[DFT (r2SCAN)] amorphous InGaZnO4 of low density (5.53 g/cm³), O atom (bonded to 3 Ga; 2.60 Å from the defect) at interstitial H (charge -1; as a hydroxyl; nearest metals Zn at 2.5 Å, Ga at 2.6 Å, In at 2.7 Å, Zn at 2.8 Å and Ga at 3.0 Å) (remark: not checked against measurements; a learned potential made the glass; the structure isn't a minimum in HSE06; metals trap two of the electrons, and in HSE06 such forms are almost never as stable as charge +1; includes a lasting rearrangement of the glass; without the cell's charged background, about 0.2 eV higher per unit of positive charge; with the core hole its sign may differ): initial-state O 1s binding-energy shift (relative to its element's mean in the defect-free film) = -0.01 eV, initial-state O 1s binding-energy shift (relative to the same atom without the defect) = 0.15 eV
[rev-vdW-DF2] N/TaSi2(10-12) adlayer system with atomic N on the Si termination, slab area 1.53 × 10⁻¹⁴ cm² per cell (remark: the surface itself rearranges): work function (3.9 per nm²) = 4.77 eV, mean Bader charge per adsorbate (3.9 per nm²) = -1.79 e, work function (5.9 per nm²) = 4.60 eV, mean Bader charge per adsorbate (5.9 per nm²) = -1.89 e, work function (7.9 per nm²) = 4.95 eV, mean Bader charge per adsorbate (7.9 per nm²) = -1.87 e
[hybrid DFT (HSE06)] Si vacancy with added 2 H near the interface of SiO2 on Si(001) (model 3), 3.4 Å deep in Si, measured from interface 1 (remark: one site in one model; this method missed its lab check): isotropic Si-29 hyperfine coupling of the atom with the most spin (charge state -1) = -556.3 MHz
[r2SCAN+rVV10] short-circuited Ru(0001)/ZrO2(111)/Ru(0001) capacitor with a polar Pca2_1 film, 6 cation planes thick, hcp Ru strained to fit the film, abrupt single-domain model, polarization counted from cubic fluorite, polarized from bottom to top, with one O vacancy in the outermost layer at the top interface, one per 46 Å², neutral cell, planes counted from the interface that the polarization points away from (remark: not checked against measurements): out-of-plane polar cation-anion offset in cation plane 1 = 0.16 Å, out-of-plane polar cation-anion offset in cation plane 2 = 0.18 Å, out-of-plane polar cation-anion offset in cation plane 3 = 0.17 Å, out-of-plane polar cation-anion offset in cation plane 4 = 0.17 Å, out-of-plane polar cation-anion offset in cation plane 5 = 0.18 Å, out-of-plane polar cation-anion offset in cation plane 6 = 0.22 Å
[hybrid DFT (HSE06)] interstitial O2 in a-InGaZnO with In:Ga:Zn = 1:1:4, at a site beside a void where it rests at charge 0 as a triplet O2 molecule, with O bonded to Zn at 2.41 Å, and O bonded to Zn at 2.22 Å (remark: a learned potential made the glass; not checked against measurements, and a related check on crystals missed; one site in one model): effective correlation energy U = 1.02 eV
[hybrid DFT (HSE06)] Si dangling bond bonded to two C atoms and one N atom near the interface between nitrided SiO2 and 4H-SiC(11-20), 0.6 Å into the 4H-SiC from interface 2, total charge 0, reaction: Si• + H2O → Si-OH + H (remark: one path at one site in one model; the bonds that change differ from those named; an end point may not be fully relaxed; the path dips below its start; the reactants have a lower arrangement; not checked against measurements): energy of the initial state relative to the neutral dangling bond alone and H2O in the gas = -0.03 eV
[PBE0-D3(BJ)/SMD//B3LYP-D4] aqueous reaction between H2O2 and the [SiH(OH)(BH3)(SiH3)]⁻ anion yielding H2O and [Si(OH)2(BH3)(SiH3)]⁻, 1 M undissociated species in pure water, implicit solvent only (remark: checked against only a few measurements): Gibbs energy of reaction at 25 °C = -425.0 kJ/mol
[DFT (r2SCAN)] diamond-cubic Ge (Fd-3m), As on Ge's site next to Ga on Ge's site, at the measured lattice, charge 0, atom: Ge with 3 Ge at 2.45 to 2.46 Å and 1 As at 2.48 Å, 2.5 Å from the defect: Bader charge of Ge (ground state) = 0.11 e, change in the Bader charge of Ge (from the perfect crystal) = 0.11 e
[DFT (r2SCAN)] amorphous In-Ga-Zn oxide (In:Ga:Zn = 1:3:2), Zn atom (bonded to 4 O; 3.25 Å from the defect) at an O vacancy holding one H (charge +1; as H on metal; the missing O was bonded to 1 In, 1 Ga and 1 Zn; nearest metals Zn at 1.8 Å, In at 2.2 Å, Ga at 2.7 Å, Zn at 3.3 Å and Zn at 3.7 Å) (remark: not checked against measurements; a learned potential made the glass; without the cell's charged background, about 0.2 eV higher per unit of positive charge; with the core hole its sign may differ): initial-state Zn 1s binding-energy shift (relative to its element's mean in the defect-free film) = 0.10 eV, initial-state Zn 1s binding-energy shift (relative to the same atom without the defect) = 0.02 eV
[rev-vdW-DF2] reaction Ni(CH3CH(CH2)CH3)Cl* → Ni(CH3C(CH2)CH3)Cl* + H* on Al/Ni-terminated NiAl(110) (remark: the barrier may be too low, as DFT didn't follow the whole path): C-H distance in the transition state (breaking bond) = 1.45 Å, magnitude of the transition state's imaginary frequency (rigid slab) = 778 cm-1, net Bader charge on the adsorbate in the transition state = -0.95 e, zero-point correction to the forward barrier = -0.11 eV
[LAK + Landauer transport] Σ43 (335)[1-10] symmetric tilt grain boundary in CsCl-type RuAl (remark: the same calculation in r2SCAN missed its lab check on pure metals' clean boundaries): specific resistance = 0.858 fΩ m², mean electron reflection probability = 54.2 %, Landauer conductance per area = 0.6315 ×10¹⁵ S/m²
[r2SCAN ΔSCF] wurtzite GaN (P63mc), interstitial W, charge +4, atom: W with 5 N at 1.78 to 2.24 Å and 5 Ga at 2.42 to 2.65 Å, part of the defect (remark: such values missed their lab check, which had only other elements; the reference defect: metastable, as the same atoms form a lower defect): core-level W 4f binding-energy shift (relative to interstitial W at charge 0) = 4.40 eV, initial-state part of the W 4f shift (relative to interstitial W at charge 0) = 4.33 eV, final-state (screening) part of the W 4f shift (relative to interstitial W at charge 0) = 0.07 eV
[PBE0-D3(BJ)] gas-phase reaction Be(OiPr)2 → Be(OH)(OiPr) + propene: magnitude of the transition state's imaginary frequency = 1887 cm-1, C-H distance in the transition state (breaking bond) = 1.336 Å, O-C distance in the transition state (breaking bond) = 1.963 Å, O-H distance in the transition state (forming bond) = 1.309 Å
[r2SCAN+rVV10] adsorbate-free AlN(10-10), reaction N2H4(g) → N2H3* + H* (dissociative adsorption; N2H3 goes to the Al atom and H to the N atom) at two bonded surface atoms (bare Al and bare N), slab model with a 1.23 nm² lateral cell: Bader charge of the reacting Al atom at the transition state = 2.50 e, Bader charge of the reacting H atom at the transition state = 0.49 e
[rev-vdW-DF2 on r2SCAN+rVV10 geometries] a-Si:H supercell of composition H12Si108 (hydrogen atomic fraction 10%), one NO molecule, most favorable site in one cell, center to nearest glass atom 2.53 Å before insertion, shortest contact after insertion 2.02 Å for N–Si (remark: not checked against measurements; a learned potential made the glass; the search can miss sites where the gas takes an electron or reacts; for the intact gas, which may also react with the glass; the gas is partly an ion, which semilocal DFT favours): solution energy (from the free gas, negative if bound) = -0.43 eV
[r2SCAN on r2SCAN+rVV10 geometries] unsupported (001) nanosheet comprising 6 cationic layers of orthorhombic Pca21-Hf0.5Zr0.5O2, polar axis c, Hf and Zr in alternate planes, 1×2 cell, with 2 × (OH⁻ added on the positive face and H⁺ added on the negative face), doped with 1 Ge for Hf per 53 Å² cell, dopants in the outermost cation layer at the polarization's positive face (remark: the same calculation in r2SCAN+rVV10 missed its lab check): segregation energy from the film's middle (negative if favorable) = -1.133 eV per Ge
[DFT (r2SCAN)] diffusion of the Si vacancy along the Σ11 (113)[1-10] symmetric tilt grain boundary in fluorite CoSi2 (remark: not checked against measurements): segregation energy from the same defect in bulk CoSi2 (negative if bound) = -1.77 eV
[ωB97X-D3(BJ)] gaseous PdOCl⁻, triplet, anion of: chlorooxopalladium: harmonic wavenumber (mode 1 of 4 in ascending order) = 109 cm-1, harmonic wavenumber (mode 2 of 4 in ascending order) = 109 cm-1, harmonic wavenumber (mode 3 of 4 in ascending order) = 304 cm-1, harmonic wavenumber (mode 4 of 4 in ascending order) = 753 cm-1
[PBE0-D3(BJ)//ωB97X-D3(BJ)] gaseous Mo(NMe2)4, name: tetrakis(dimethylamido)molybdenum (remark: not checked against measurements): vertical ionization energy = 5.11 eV, adiabatic ionization energy = 5.09 eV
[harmonic transition-state theory on rev-vdW-DF2] scission of Al(CH3)2Br* into Al(CH3)2* and Br* on γ-TiAl(110) terminated by Al (remark: this method missed its lab check on barriers; a lower minimum than the products' lies just after the saddle): log10 of the backward rate constant in s⁻¹ (300 °C, per site at unit coverages) = 13.0
[r2SCAN+rVV10] Si27C18O45H54 model of organosilicate glass (SiCOH) with a methyl-to-silicon ratio of 2:3, one Cl2 molecule, at the saddle point of the hop through one cell's limiting aperture, centered 1.74 Å from the closest atom of the undeformed glass, nearest contact Cl–H 2.47 Å (remark: the glass is a bond-switching model; for the intact gas, which may also react with the glass; what the saddle joins is unconfirmed; a lower path may be missing; the top is approximate, as no saddle converged): harmonic wavenumber of the guest with the glass held still (highest mode) = 560 cm-1, harmonic wavenumber of the guest with the glass held still (2nd highest mode) = 140 cm-1, harmonic wavenumber of the guest with the glass held still (3rd highest mode) = 120 cm-1, harmonic wavenumber of the guest with the glass held still (4th highest mode) = 90 cm-1, harmonic wavenumber of the guest with the glass held still (5th highest mode) = 70 cm-1
[DFT (LDA)] 4H phase of BaSnO3, fully optimized at 0 GPa (remark: not checked against measurements; the 4H hexagonal cell's phonons weren't tested): energy relative to the perovskite phase = 436.6 meV per formula unit
[DFT (PBEsol)] hydroxylated β-Ga2O3(010), with 5.8 terminal OH and 5.8 bridging OH per nm², band of the Ga-O stretch of OH bonded to Ga (the highest in wavenumber of 3 such; 4 modes per cell), 1.4 nm² cell (remark: not checked against measurements): infrared intensity (per cell, field normal to the surface) = 71 km/mol
[ωB97M-V//ωB97X-D3(BJ)] gaseous Ru(CO)3(OH2), name: aquatricarbonylruthenium (remark: not checked against measurements): vertical ionization energy = 7.56 eV, adiabatic ionization energy = 6.59 eV, vertical electron affinity = 0.36 eV, adiabatic electron affinity (the anion is in loosely held pieces) = 1.05 eV, anion vertical detachment energy (the anion is in loosely held pieces) = 2.28 eV